Simulation summary

spinel Cd2SiO4 by r²SCAN+rVV10 => density-of-states mass of the electrons 0.30 mₑ, density-of-states mass of the holes 3.24 mₑ, electrons' least distance to the next band, among the states near their edge 1.94 eV, electron mass in the lightest direction 0.30 mₑ, electron mass in the heaviest direction 0.30 mₑ, distance from the electrons' edge to the other spin's 0.00 eV
Li3Zn2Be2Al3S10 [Pna21] by DFT-r2SCAN => density-of-states mass of the electrons 0.44 mₑ, density-of-states mass of the holes 2.28 mₑ, electrons' least distance to the next band, among the states near their edge 0.00 eV, electron mass in the lightest direction 0.28 mₑ, electron mass in the heaviest direction 0.72 mₑ, distance from the electrons' edge to the other spin's 0.00 eV
Na2SrGeS4 [I-42m] by DFT-r2SCAN => density-of-states mass of the electrons 0.54 mₑ, density-of-states mass of the holes 1.50 mₑ, electrons' least distance to the next band, among the states near their edge 1.69 eV, electron mass in the lightest direction 0.46 mₑ, electron mass in the heaviest direction 0.62 mₑ, distance from the electrons' edge to the other spin's 0.00 eV
AsS3 [P321] by r²SCAN+rVV10, without spin-orbit coupling, at 300 K => density-of-states mass of the electrons 5.92 mₑ, density-of-states mass of the holes 1.26 mₑ
SbO(SO4)F [P2_1/c] by r²SCAN+rVV10 => density-of-states mass of the electrons 0.65 mₑ, density-of-states mass of the holes 5.11 mₑ, electrons' least distance to the next band, among the states near their edge 0.63 eV, electron mass in the lightest direction 0.43 mₑ, electron mass in the heaviest direction 0.89 mₑ, distance from the electrons' edge to the other spin's 0.00 eV
Ba2ZnAs2S6 [P2_1] by DFT-r2SCAN => density-of-states mass of the electrons 0.58 mₑ, density-of-states mass of the holes 5.53 mₑ, electrons' least distance to the next band, among the states near their edge 0.39 eV, electron mass in the lightest direction 0.39 mₑ, electron mass in the heaviest direction 0.87 mₑ, distance from the electrons' edge to the other spin's 0.00 eV
InGeAsO6 [P-31c] by r²SCAN+rVV10 => density-of-states mass of the electrons 0.25 mₑ, density-of-states mass of the holes 13.10 mₑ, electrons' least distance to the next band, among the states near their edge 2.38 eV, electron mass in the lightest direction 0.25 mₑ, electron mass in the heaviest direction 0.27 mₑ, distance from the electrons' edge to the other spin's 0.00 eV
SiS2 [C2/c] by r²SCAN+rVV10, without spin-orbit coupling, at 300 K => density-of-states mass of the electrons 1.46 mₑ, density-of-states mass of the holes 3.32 mₑ
LiCaTeI [P-3m1] by r²SCAN+rVV10 => density-of-states mass of the electrons 2.80 mₑ, density-of-states mass of the holes 2.35 mₑ, electrons' least distance to the next band, among the states near their edge 0.06 eV, electron mass in the lightest direction 0.47 mₑ, electron mass in the heaviest direction 23.68 mₑ, distance from the electrons' edge to the other spin's 0.00 eV
CaSb2O4 [P4_2/mbc] by a calculation of effective masses (r²SCAN on HSE06's structure, without spin-orbit coupling) => density-of-states mass of the electrons 0.99 mₑ, density-of-states mass of the holes 3.13 mₑ, mean hole mass 1.72 mₑ, electrons' least distance to the next band, among the states near their edge 0.35 eV, electron mass in the lightest direction 0.93 mₑ, electron mass in the heaviest direction 1.27 mₑ
Cs4AuI3 [P4/mmm] by r²SCAN+rVV10 => density-of-states mass of the electrons 0.43 mₑ, density-of-states mass of the holes 2.72 mₑ, electrons' least distance to the next band, among the states near their edge 0.94 eV, electron mass in the lightest direction 0.24 mₑ, electron mass in the heaviest direction 0.60 mₑ, distance from the electrons' edge to the other spin's 0.00 eV
Ge5O(AsO4)6 [P-31c] by r²SCAN+rVV10 => density-of-states mass of the electrons 0.44 mₑ, density-of-states mass of the holes 8.95 mₑ, electrons' least distance to the next band, among the states near their edge 0.40 eV, electron mass in the lightest direction 0.44 mₑ, electron mass in the heaviest direction 0.46 mₑ, distance from the electrons' edge to the other spin's 0.00 eV
layered alpha-LiAlO2 by DFT-r2SCAN => density-of-states mass of the electrons 0.54 mₑ, density-of-states mass of the holes 7.71 mₑ, electrons' least distance to the next band, among the states near their edge 1.89 eV, electron mass in the lightest direction 0.47 mₑ, electron mass in the heaviest direction 0.72 mₑ, distance from the electrons' edge to the other spin's 0.00 eV
Sr3C4Te [C2/m] by DFT-r2SCAN => density-of-states mass of the electrons 0.93 mₑ, density-of-states mass of the holes 1.73 mₑ, electrons' least distance to the next band, among the states near their edge 1.59 eV, electron mass in the lightest direction 0.35 mₑ, electron mass in the heaviest direction 0.65 mₑ, distance from the electrons' edge to the other spin's 0.00 eV
CaBi2O4 [P42/mbc] by DFT-r2SCAN => density-of-states mass of the electrons 0.93 mₑ, density-of-states mass of the holes 4.10 mₑ, electrons' least distance to the next band, among the states near their edge 0.08 eV, electron mass in the lightest direction 0.84 mₑ, electron mass in the heaviest direction 1.25 mₑ, distance from the electrons' edge to the other spin's 0.00 eV
rhombohedral GaF3 by DFT-r2SCAN => density-of-states mass of the electrons 0.52 mₑ, density-of-states mass of the holes 18.24 mₑ, electron mass in the lightest direction 0.48 mₑ, electron mass in the heaviest direction 0.54 mₑ, distance from the electrons' edge to the other spin's 0.00 eV, holes' least distance to the next band, among the states near their edge 0.00 eV
Ac3TaO7 [Cmcm] by r²SCAN+rVV10 => density-of-states mass of the electrons 4.48 mₑ, density-of-states mass of the holes 4.31 mₑ, electrons' least distance to the next band, among the states near their edge 0.07 eV, electron mass in the lightest direction 0.74 mₑ, electron mass in the heaviest direction 6.22 mₑ, distance from the electrons' edge to the other spin's 0.00 eV
As4S6 [Fd-3m] by r²SCAN+rVV10, without spin-orbit coupling, at 300 K => density-of-states mass of the electrons 2.51 mₑ, density-of-states mass of the holes 5.36 mₑ
SrO2 [I4/mmm] by a calculation of effective masses (r²SCAN on HSE06's structure, without spin-orbit coupling) => density-of-states mass of the electrons 0.71 mₑ, density-of-states mass of the holes 6.13 mₑ, mean hole mass 2.74 mₑ, electrons' least distance to the next band, among the states near their edge 0.70 eV, electron mass in the lightest direction 0.46 mₑ, electron mass in the heaviest direction 1.73 mₑ
Be2Si3CN4 [P-4m2] by a calculation of effective masses (r²SCAN on HSE06's structure, without spin-orbit coupling) => density-of-states mass of the electrons 0.91 mₑ, density-of-states mass of the holes 4.85 mₑ, mean hole mass 0.89 mₑ, electrons' least distance to the next band, among the states near their edge 0.00 eV, electron mass in the lightest direction 0.44 mₑ, electron mass in the heaviest direction 1.56 mₑ
AlGeAsO6 [P4_2nm] by r²SCAN+rVV10 => density-of-states mass of the electrons 0.35 mₑ, density-of-states mass of the holes 1.37 mₑ, electrons' least distance to the next band, among the states near their edge 1.42 eV, electron mass in the lightest direction 0.33 mₑ, electron mass in the heaviest direction 0.38 mₑ, distance from the electrons' edge to the other spin's 0.00 eV
clinopyroxene MgGeO3 [C2/c] by r²SCAN+rVV10 => density-of-states mass of the electrons 0.38 mₑ, density-of-states mass of the holes 3.11 mₑ, electrons' least distance to the next band, among the states near their edge 2.10 eV, electron mass in the lightest direction 0.37 mₑ, electron mass in the heaviest direction 0.40 mₑ, distance from the electrons' edge to the other spin's 0.00 eV
Mg2C3 [Pnnm] by DFT-r2SCAN => density-of-states mass of the electrons 0.92 mₑ, density-of-states mass of the holes 2.91 mₑ, electrons' least distance to the next band, among the states near their edge 0.00 eV, electron mass in the lightest direction 0.39 mₑ, electron mass in the heaviest direction 0.72 mₑ, distance from the electrons' edge to the other spin's 0.00 eV
InBrCl2 [Cccm] by r²SCAN+rVV10 => density-of-states mass of the electrons 0.47 mₑ, density-of-states mass of the holes 2.63 mₑ, electrons' least distance to the next band, among the states near their edge 0.06 eV, electron mass in the lightest direction 0.39 mₑ, electron mass in the heaviest direction 0.56 mₑ, distance from the electrons' edge to the other spin's 0.00 eV
GeAs2O7 [P2_1] by r²SCAN+rVV10 => density-of-states mass of the electrons 0.43 mₑ, density-of-states mass of the holes 9.79 mₑ, electrons' least distance to the next band, among the states near their edge 1.97 eV, electron mass in the lightest direction 0.40 mₑ, electron mass in the heaviest direction 0.46 mₑ, distance from the electrons' edge to the other spin's 0.00 eV
NaAgSc2O4 [P-3m1] by r²SCAN+rVV10 => density-of-states mass of the electrons 3.70 mₑ, density-of-states mass of the holes 16.00 mₑ, electrons' least distance to the next band, among the states near their edge 1.09 eV, electron mass in the lightest direction 2.87 mₑ, electron mass in the heaviest direction 5.19 mₑ, distance from the electrons' edge to the other spin's 0.00 eV
Na3NbSe4 [P-42_1c] by r²SCAN+rVV10 => density-of-states mass of the electrons 1.31 mₑ, density-of-states mass of the holes 1.80 mₑ, electrons' least distance to the next band, among the states near their edge 0.04 eV, electron mass in the lightest direction 0.99 mₑ, electron mass in the heaviest direction 2.09 mₑ, distance from the electrons' edge to the other spin's 0.00 eV
Ga2S3 [Cmc2_1] by r²SCAN+rVV10, without spin-orbit coupling, at 300 K => density-of-states mass of the electrons 0.42 mₑ, density-of-states mass of the holes 3.90 mₑ
Sr3Al2O6 [I4/mmm] by DFT-r2SCAN => density-of-states mass of the electrons 0.69 mₑ, density-of-states mass of the holes 2.19 mₑ, electrons' least distance to the next band, among the states near their edge 1.66 eV, electron mass in the lightest direction 0.55 mₑ, electron mass in the heaviest direction 1.29 mₑ, distance from the electrons' edge to the other spin's 0.00 eV
GaCl3 [P2_1/c] by DFT-r2SCAN => density-of-states mass of the electrons 0.69 mₑ, density-of-states mass of the holes 8.03 mₑ, electrons' least distance to the next band, among the states near their edge 0.24 eV, electron mass in the lightest direction 0.64 mₑ, electron mass in the heaviest direction 0.79 mₑ, distance from the electrons' edge to the other spin's 0.00 eV
BiAlO3 [Pmc2_1] by DFT-r2SCAN => density-of-states mass of the electrons 0.35 mₑ, density-of-states mass of the holes 1.01 mₑ, electrons' least distance to the next band, among the states near their edge 2.07 eV, electron mass in the lightest direction 0.34 mₑ, electron mass in the heaviest direction 0.37 mₑ, distance from the electrons' edge to the other spin's 0.00 eV
MgSn(BO3)2 [R-3] by a calculation of effective masses (r²SCAN on HSE06's structure, without spin-orbit coupling) => density-of-states mass of the electrons 0.74 mₑ, density-of-states mass of the holes 12.97 mₑ, mean hole mass 3.40 mₑ, electrons' least distance to the next band, among the states near their edge 2.67 eV, electron mass in the lightest direction 0.58 mₑ, electron mass in the heaviest direction 1.36 mₑ